Calculated properties

reaction H$_2$O$_2$ + Ge(OH)$_3$(SGeH$_3$) → Ge(OH)$_3$(OOH) + SH(GeH$_3$) in aqueous solution, 1 molar in pure water, molecules treated as undissociated, explicit solvent omitted by DLPNO-CCSD(T)/CBS//B3LYP-D4 plus ωB97M-V/SMD solvation (remark: checked against only a few measurements) → ΔG$_{rxn}$ at 25 °C 23.1 kJ mol⁻¹
the aqueous reaction H2O + SiF(OH)2(SiH3) → SiF(OH)3 + SiH4, undissociated molecules at 1 mol/L in pure water, no explicit solvent by r2SCAN-D4/SMD//B3LYP-D4 (remark: checked against only a few measurements) → ΔG$_{rxn}$ at 25 °C -124.2 kJ mol⁻¹
reaction CH$_3$C(O)OOH + SiH$_2$(GeH$_3$)$_2$ → CH$_3$COOH + SiH(OH)(GeH$_3$)$_2$ in aqueous solution, 1 molar in pure water, molecules treated as undissociated, explicit solvent omitted by LC-ωPBE-D3(BJ)/SMD//B3LYP-D4 (remark: checked against only a few measurements) → ΔG$_{rxn}$ at 25 °C -406.4 kJ mol⁻¹
reaction NH$_3$ + Ge(OH)$_2$(GeH$_3$)$_2$ → GeH$_4$ + Ge(OH)$_2$(NH$_2$)(GeH$_3$) in aqueous solution, 1 molar in pure water, molecules treated as undissociated, explicit solvent omitted by DLPNO-CCSD(T)/CBS//B3LYP-D4 plus ωB97M-V/SMD solvation (remark: checked against only a few measurements) → ΔG$_{rxn}$ at 25 °C 7.6 kJ mol⁻¹
aqueous reaction H2O + H8O13Si8 (SMILES O[Si]12O[SiH]3O[SiH]4O[SiH]5O[SiH](O3)O[SiH](O[SiH](O5)O[SiH](O4)O1)O2) → H10O14Si8 (SMILES O[SiH]1O[SiH]2O[SiH]3O[SiH](O1)O[SiH]1O[SiH](O3)O[SiH](O2)O[Si](O)(O)O1), 1 molar in pure water, molecules treated as undissociated, explicit solvent omitted by r2SCAN-D4/SMD//B3LYP-D4 (remark: checked against only a few measurements) → ΔG$_{rxn}$ at 25 °C 18.2 kJ mol⁻¹
reaction in water with H$_2$O and Ti(OH)$_2$(OOH)(NHTi(OH)$_3$) as reactants and Ti(OH)$_3$(OOH) and Ti(OH)$_3$(NH$_2$) as products, 1 molar in pure water, molecules treated as undissociated, explicit solvent omitted by LC-ωPBE-D3(BJ)/SMD//B3LYP-D4 (remark: checked against only a few measurements) → ΔG$_{rxn}$ at 25 °C -44.3 kJ mol⁻¹
reaction HF + SiH$_2$(SiH$_3$)$_2$ → SiHF(SiH$_3$)$_2$ + H$_2$ in aqueous solution, 1 molar in pure water, molecules treated as undissociated, explicit solvent omitted by PBE0-D3(BJ)/SMD//B3LYP-D4 (remark: checked against only a few measurements; the continuum hydrates HF too weakly) → ΔG$_{rxn}$ at 25 °C -63.7 kJ mol⁻¹
reaction HCl + Si(NH$_2$)$_3$(NHSiH$_3$) → SiH$_3$(NH$_2$) + SiCl(NH$_2$)$_3$ in aqueous solution, 1 molar in pure water, molecules treated as undissociated, explicit solvent omitted by ωB97M-V/C-PCM//B3LYP-D4 (remark: checked against only a few measurements) → ΔG$_{rxn}$ at 25 °C -42.7 kJ mol⁻¹
aqueous reaction H3PO4 + [BF(OH)2(OSiH3)]⁻ → [P(O)(OH)2(OBF(OH)2)]⁻ + SiH3(OH), 1 molar in pure water, molecules treated as undissociated, explicit solvent omitted by LC-ωPBE-D3(BJ)/SMD//B3LYP-D4 (remark: checked against only a few measurements) → ΔG$_{rxn}$ at 25 °C -33.0 kJ mol⁻¹
aqueous reaction H3PO4 + Ga(OH)2(NHGa(OH)2(H2O))(H2O) → P(O)(OH)2(OGa(OH)2(H2O)) + Ga(OH)2(NH2)(H2O), 1 molar in pure water, molecules treated as undissociated, explicit solvent omitted by PBE0-D3(BJ)/SMD//B3LYP-D4 (remark: checked against only a few measurements) → ΔG$_{rxn}$ at 25 °C -45.5 kJ mol⁻¹
the aqueous reaction H2O + [SiH2(BH3)(SiH2OH)]⁻ → SiH2(OH)2 + [SiH3(BH3)]⁻, undissociated molecules at 1 mol/L in pure water, no explicit solvent by DLPNO-CCSD(T)/CBS//B3LYP-D4 plus ωB97M-V/SMD solvation (remark: checked against only a few measurements) → ΔG$_{rxn}$ at 25 °C -109.3 kJ mol⁻¹
reaction Si(OH)$_3$(CH$_3$) + HF → SiF(OH)$_2$(CH$_3$) + H$_2$O in aqueous solution, 1 molar in pure water, molecules treated as undissociated, explicit solvent omitted by ωB97M-V/C-PCM//B3LYP-D4 (remark: checked against only a few measurements) → ΔG$_{rxn}$ at 25 °C -36.9 kJ mol⁻¹